[r2SCAN+rVV10] 2-atom Ru cluster adsorbed on Cl-passivated Si(100)-2×1, one Cl bonded to every dimer atom, energetically lowest form found, including reactive binding to the surface (remark: this method missed its lab check; an atom lies within the surface; the lowest form lies wholly beneath the top layer; it reacts with the surface, and a lower structure may well be missing): formation energy per atom with respect to bulk metal = 1.20 eV
[PBEsol] Pd3 cluster on defective freestanding 1L-MoS₂, with 1 of every 16 top-face S atoms missing, most stable configuration found, no reaction with the surface (remark: the same calculation in r2SCAN+rVV10 missed its lab check; a cluster fell apart in this method; the flat form isn't level): formation energy per atom with respect to bulk metal = 0.95 eV, Eb/n relative to isolated gas-phase atoms (positive = bound) = 3.49 eV
[RPBE] a 6-atom Au cluster on TiN(111), with a full layer of F in the places of the next N, lowest form found, unreacted with the surface (remark: the same calculation in r2SCAN+rVV10 missed its lab check; a larger cell may hold a lower, longer shape; an idealized termination): formation energy per atom with respect to bulk metal = 0.78 eV, Eb/n relative to isolated gas-phase atoms (positive = bound) = 1.68 eV